DFT results

Q: What does r2SCAN on HSE06 geometries give for a complex of substitutional S on the O site and substitutional Ba on the Hf site in monoclinic hafnium(IV) oxide (charge +1, spin 1/2, on the O site with 3 Hf at a mean 2.08 Å, about C1 symmetry) (remark: this charge is never the stable one)?
A: The net spin on all the Ba atoms is 0.02 electrons, the net spin on all the Hf atoms is 0.01 electrons, the net spin on all the O atoms is 0.48 electrons and the net spin on all the S atoms is 0.48 electrons.